DFT results

Zr(OH)2F2·5H2O (space group P2/c) by r2SCAN+rVV10 → magnetization M 0.00 μ_B/atom
orthorhombic LiBaLuS3 (space group Cmcm) by HSE06+D3 → magnetization M 0.00 μ_B/atom
cubic LiSi8 (space group P-43m) by GGA-PBEsol → magnetization M 0.00 μ_B/atom
tetragonal LaHg2Zn2 (space group I4/mmm) by GGA-PBEsol → magnetization M 0.00 μ_B/atom
hexagonal ScBr3 (space group P6_3/mcm) by r2SCAN+rVV10 → magnetization M 0.00 μ_B/atom
rhombohedral Tl2ScSe2 (space group R-3m) by GGA-PBE → magnetization M 0.00 μ_B/atom
hexagonal Cs2Mo3O9(SeO3) (space group P6_3) by r²SCAN → magnetization M 0.00 μ_B/atom
orthorhombic YRhSi2 (space group Immm) by r²SCAN → magnetization M 0.00 μ_B/atom
trigonal LaGaTeO6 (space group P312) by r²SCAN → magnetization M 0.00 μ_B/atom
Sc3Ir3GeP2 (space group P-62m) by r²SCAN → magnetization M 0.00 μ_B/atom
Nd2TcN3 (space group Immm) by r2SCAN+rVV10 (remark: 4f moments left out) → magnetization M 0.00 μ_B/atom
tetradymite-type Sb2Te2Se by rev-vdW-DF2 → magnetization M 0.00 μ_B/atom
CaPdSi (space group P21/c) by r2SCAN+rVV10 → magnetization M 0.00 μ_B/atom
hexagonal SrRh4Ga3Ge3 (space group P-6m2) by r²SCAN → magnetization M 0.00 μ_B/atom
Ta4Ni3H (space group Amm2) by r²SCAN → magnetization M 0.00 μ_B/atom
LaAgNb4O12 (space group P2/c) by r²SCAN → magnetization M 0.00 μ_B/atom
hexagonal ZrBe2 (space group P6_3/mmc) by GGA-PBEsol → magnetization M 0.00 μ_B/atom
tetragonal CaFeO2 (space group P-4m2) by r2SCAN+rVV10 → magnetization M 0.00 μ_B/atom
tetragonal LiVN2 (space group I-42d) by r²SCAN → magnetization M 0.00 μ_B/atom
orthorhombic AcBiI (space group Cmcm) by vdW-DF3-opt2 → magnetization M 0.00 μ_B/atom
tetragonal La3V2N6 (space group I4/mmm) by r²SCAN → magnetization M 0.00 μ_B/atom
hexagonal AcZn3N3 (space group P6_3/mmc) by HSE → magnetization M 0.00 μ_B/atom
orthorhombic Ca3Au6Ga5 (space group Immm) by r²SCAN → magnetization M 0.00 μ_B/atom
orthorhombic ScBe (space group Cmcm) by r²SCAN → magnetization M 0.18 μ_B/atom